Computed values

[r2SCAN+rVV10] Pb(001) on B-ended ReB2(0001) (rhenium diboride structure): interface separation energy = 0.90 J m-2, interfacial work of adhesion (bounded above by 2γ of the metal) = 0.90 J m-2, Young–Dupré contact angle = 21 °, interfacial separation = 2.57 Å
[r2SCAN+rVV10] Pnma LaGaO3(001) on P21/c La2Si2O7(011): work of separation per unit area = 1.22 J m-2, minimum distance across the interface d_min = 2.31 Å, interface dipole barrier = 2.33 eV
[r2SCAN+rVV10] Pd(001) on Nb2O5(110) (B-type pentoxide structure) (remark: this method failed a lab check: a work of adhesion's change between two substrates): interface separation energy = 1.19 J m-2, interfacial work of adhesion (bounded above by 2γ of the metal) = 1.19 J m-2, Young–Dupré contact angle = 116 °
[r2SCAN+rVV10] perovskite GdScO3(100) on a cubic Cu3NbS4(110) substrate: work of separation per unit area = 0.94 J m-2, minimum distance across the interface d_min = 1.88 Å, interface dipole barrier = -1.77 eV
[r2SCAN+rVV10] trigonal Te(10-10) on a tetragonal Cu2ZnGeS4(110) substrate: work of separation per unit area = 0.45 J m-2, minimum distance across the interface d_min = 2.50 Å, interface dipole barrier = -0.75 eV
[r2SCAN+rVV10] trigonal ZrS2(0001) on a hexagonal MoTe2(0001) substrate: work of separation per unit area = 0.37 J m-2, minimum distance across the interface d_min = 3.71 Å, interface dipole barrier = 0.79 eV
[r2SCAN+rVV10] cubic SiGe(110) on a tetragonal AlGaAs2(100) [zincblende (110)] substrate: work of separation per unit interface area = 2.33 J m-2, closest atomic contact across the interface = 2.39 Å, interface dipole potential step = 0.42 eV
[r2SCAN+rVV10] tetragonal MoSi2(101) on a trigonal CaMg2Bi2(0001) substrate (remark: this method failed a lab check: work of separation): work of separation per unit area = 1.54 J m-2
[r2SCAN+rVV10] orthorhombic LaYO3(100) on a cubic Ar(110) substrate: work of separation per unit area = 0.14 J m-2, minimum distance across the interface d_min = 3.17 Å, interface dipole barrier = 0.49 eV
[r2SCAN+rVV10] tetragonal MoSi2(001) on an orthorhombic Te2SO7(010) substrate (remark: this method failed a lab check: work of separation): work of separation per unit area = 0.21 J m-2
[r2SCAN+rVV10] Sc(0001) on top of sinoite-structured Si2N2O(110) (remark: this method failed its lab check): interface separation energy = 2.86 J m-2, interfacial work of adhesion (bounded above by 2γ of the metal) = 2.86 J m-2
[r2SCAN+rVV10] orthorhombic Ba3P4(110) on a rock-salt MgO(100) substrate: work of separation per unit area = 0.45 J m-2, minimum distance across the interface d_min = 2.73 Å, interface dipole barrier = 0.10 eV
[r2SCAN+rVV10] orthorhombic Co2Si(100) on a cubic AlP(110) substrate (remark: this method failed a lab check: work of separation): work of separation per unit area = 3.16 J m-2
[r2SCAN+rVV10] R-3c LaAlO3(0001) on P63/mmc BaNiO3(10-10): work of separation per unit area = 1.06 J m-2, minimum distance across the interface d_min = 2.59 Å, interface dipole barrier = 1.66 eV
[r2SCAN+rVV10] In(101) on top of Ta-terminated ε-Fe2N-structured Ta2N(10−11): interface separation energy = 3.12 J m-2, interfacial work of adhesion (bounded above by 2γ of the metal) = 1.03 J m-2, Young–Dupré contact angle = 0 °, interfacial separation = 1.53 Å
[r2SCAN+rVV10] P63/mmc LaSeF(10-10) on Fd-3m Si(110): work of separation per unit area = 0.74 J m-2, minimum distance across the interface d_min = 1.67 Å, interface dipole barrier = -1.42 eV